Within RPBE on r²SCAN geometries, an extra Re atom in amorphous Ru46W28N26 (relaxed from the largest voids, mean over sites) (remark: the same calculation in r2SCAN missed its lab check; a learned potential made the glass; single hops understate the barrier to diffusion) is found to have a barrier of the easiest single hop of 1.43 eV.

an extra Zn atom in amorphous Ru37Ta37N26 (relaxed from the largest voids, mean over sites) was studied in DFT (r2SCAN) (remark: this method missed its lab check; a learned potential made the glass; single hops understate the barrier to diffusion), where its barrier of the easiest single hop equals 0.99 eV and its solution energy at the easiest hop's saddle (against bulk Zn) equals 2.16 eV.

Within DFT (r2SCAN), interstitially incorporated Sn in amorphous TaB₂ (optimized from starting points in the largest free-volume pockets, avg. over sites) (remark: this method missed its lab check; a learned potential made the glass; other atoms move most in some hops; single hops understate the barrier to diffusion) is found to have a barrier of the easiest single hop of 2.49 eV and a solution energy at the easiest hop's saddle (against bulk Sn) of 6.45 eV.

an extra Ga atom in amorphous Ta39Al14N47 (relaxed from the largest voids, mean over sites) was studied in DFT (r2SCAN) (remark: this method missed its lab check; a learned potential made the glass; other atoms move most in some hops; single hops understate the barrier to diffusion), where its barrier of the easiest single hop equals 1.23 eV and its solution energy at the easiest hop's saddle (against bulk Ga) equals 3.03 eV.